r²SCAN+rVV10 run on polar orthorhombic (Pca21) HfO2 with Mg on 6.25% of the cation sites and compensating vacancies on 3.12% of the O sites, (111) layer under equibiaxial strain of 0%, one Hf30Mg2O62 special quasi-random cell, domain-wall-free switching through Pbcm with oxygen displaced across the cation layers finished: average relative displacement of anions and cations on polarization reversal = 0.735 Å, effective charge per anion over the polarisation reversal path = -2.01 e
PBEsol on r²SCAN geometries run on clean Si(100) surface with the p(2×2) buckled-dimer reconstruction, one impact of a neutral 5 eV F atom, incident perpendicular to a 0 K slab, targeted 0.1 Å from the uppermost Si atom, undeflected path passing 0.10 Å from a top Si atom and 1.82 Å from one 1.4 Å below the top (remark: not checked against measurements; one trajectory, not a mean) finished: residual energy change of the relaxed slab with the F and everything it emitted, at rest, versus the pristine slab and the isolated projectile = -4.95 eV
r²SCAN with a full core hole run on a-In2O3, O atom (of a hydroxyl; neighbours In at 2.10 Å (which has 5 O), In at 2.27 Å (6 O); H at 0.981 Å; 0.98 Å from the defect) at interstitial H (charge +1; as a hydroxyl; nearest metals In at 2.6 Å, In at 2.6 Å, In at 2.6 Å, In at 2.7 Å and In at 2.8 Å), 1 eV broadening applied, energy calibrant: measured ZnO peak (remark: such values missed their lab check; a learned potential made the glass) finished: E_onset (O K-edge, σ = 0.25 Mb) = 532.76 eV, center of gravity of the O K-edge absorption from 528 to 548 eV = 539.53 eV, O K-edge XAS peak position (1st of 4 peaks) = 534.6 eV, O K-edge XAS peak position (peak 2 of 4) = 538.8 eV, O K-edge XANES peak position (peak 3 of 4) = 542.4 eV, energy of the 4th of 4 peaks in the oxygen K-edge X-ray absorption spectrum = 546.7 eV
GGA-PBEsol run on α-cristobalite SiO2(101) with a single-silanol density of 4.9 nm⁻², band of the O-H stretch of weakly hydrogen-bonded OH bonded to Si (one mode per cell) at the reacting site after the step O-HfCl3* + MeNH2 → O-HfCl2(NHMe)* + HCl (earlier: HfCl4 binds at O-H and loses Cl as HCl), 1.6 nm² surface cell (remark: another conformer than in r2SCAN+rVV10; the product may have lower forms) finished: mean length of the bonds involved in the stretch = 0.972 Å
r²SCAN run on amorphous In-Ga-Zn-O (In:Ga:Zn = 4:2:3), O atom (bonded to 1 In, 1 Ga and 1 Zn; 2.50 Å from the defect) at an O vacancy with one H 2.2 Å away (charge -1; as H on metal; the missing O was bonded to 2 In and 2 Ga; the metals nearest to the vacant site are In at 1.5 Å, Zn at 1.7 Å, In at 2.3 Å, Ga at 2.8 Å and Ga at 3.7 Å) (remark: not checked against measurements; a learned potential made the glass; metals trap two of the electrons, and in HSE06 such forms are almost never as stable as charge +1; without the cell's charged background, about 0.2 eV higher per unit of positive charge; with the core hole its sign may differ) finished: initial-state contribution to the O 1s binding energy shift from the average over O atoms in the defect-free film = -0.05 eV, O 1s binding energy shift without final-state effects, relative to the same atom in the absence of the defect = 0.37 eV
HSE run on 4H-silicon carbide in P63mc, (B(Si)–Al(Si)) defect complex, most stable geometry for each charge state (remark: it may have changed its form; not checked against measurements) finished: change in defect formation energy at -2% biaxial strain in the (001) plane for charge state 0 = -124 meV
rev-vdW-DF2 run on Ta(110) (clean surface), ordered monolayer of the phosphonic acid C4H11O3P (R-PO(OH)2 → RPO3H* + ½ H2, R = butyl), 2-molecule cell, 5.21 molecules/nm² finished: average number of bonds between adsorbate and surface, Nb = 3 per molecule
DD-PBE0 on HSE06 geometries run on wurtzite ZnO in P63mc, Ni on Zn's site, charge 0, spin 1, about Cs symmetry, nucleus: Ni with 4 O at 1.96 to 1.99 Å, part of the defect and with the most spin (remark: not checked against measurements) finished: nuclear quadrupole coupling constant e²qQ/h of ⁶¹Ni = -30.4 MHz
r²SCAN run on α-Al2O3 in R-3c, Cl on O's site next to Zn on Al's site, charge 0 (remark: such values missed their lab check) finished: initial-state O 1s core-level shift ΔEB with respect to the perfect crystal for the atom at 3.7 Å from the defect centre = 0.12 eV, initial-state O 1s core-level shift ΔEB with respect to the perfect crystal for the atom at 3.9 Å from the defect centre = 0.15 eV, initial-state O 1s core-level shift ΔEB with respect to the perfect crystal for the atom at 4.3 Å from the defect centre = -0.20 eV, initial-state O 1s core-level shift ΔEB with respect to the perfect crystal for the atom at 4.8 Å from the defect centre = 0.32 eV, initial-state O 1s core-level shift ΔEB with respect to the perfect crystal for the atom at 5.0 Å from the defect centre = -0.23 eV
r²SCAN+rVV10 run on a 5-atom Nb cluster on bare GaAs(110), unreacted with the surface (remark: this method missed its lab check; an atom lies within the surface; rests on an intact structure that is metastable against reacting with the surface; the flat form isn't level) finished: energy of the heaped or upright form relative to the flat-lying form = -0.78 eV
HSE run on ordered Hf0.5Zr0.5O2 in Pc, S(O), O site, 2 Hf + 1 Zr neighbours at a mean 2.11 Å, net moment 0 μB at charge +2 and 1 μB at charge +1, metastable form at charge +1 (remark: a lower electronic state was found; one charge is never the lowest (negative U); such energies were too low in their lab check) finished: photon energy of vertical emission on electron capture at charge +2, if radiative = 0.40 eV
GGA-PBEsol run on (110) CaTiO3/CaZrO3 perovskite SL, 1/1 cation-layer repeat, stress σ = 0, SG P21/c, axes apc ≤ bpc (remark: not checked against measurements) finished: a-axis length = 3.884 Å, b = 3.889 Å, lattice parameter c = 3.975 Å, Vf.u. = 60.01 Å^3, mean interoctahedral B–X–B bond angle = 147.8 degrees, maximum angular distortion of the unit cell from 90° = 1.6 degrees